OH-terminated MgO(111) with a bridging OH density of 13.1 nm⁻², surface Mg atom (bonded to 6 O; 1.1 Å below the surface's top heavy atom; one of 12 alike); PBEsol ΔSCF on r2SCAN+rVV10 geometries (remark: its calibration, in a metal, may not carry over); core-level Mg 2p3/2 binding energy (from the vacuum level, calibrated to one measured line) 51.48 eV